Crystal	System	Method	Remark	Reaction energy (from the separated reactants to the adsorbed products) [eV]
AlN(0001), with NH2 on three in four of the top Al atoms and NH3 on the rest	reaction Hacac → C5H7O2* + H* (Hacac = acetylacetone (enol)), 1.00 nm² cell	rev-vdW-DF2//r2SCAN+rVV10	not checked against measurements; the polar slab has an unscreened field	-0.48